DFT results

We ran PBEsol ΔSCF on r2SCAN+rVV10 geometries on an S atom (in FS; bonded to F, and to 3 W of the surface) of reacted SF6 (split into FS (on W) and 5 × F (on W)) on adsorbate-free W (110) facet (coverage 0.88 × 10¹⁴ cm⁻²) (remark: its lab check passed, but had no case like this; other products may be lower) and found that its Fermi-referenced S 2p3/2 XPS binding energy calibrated to a single measured peak is 162.82 eV.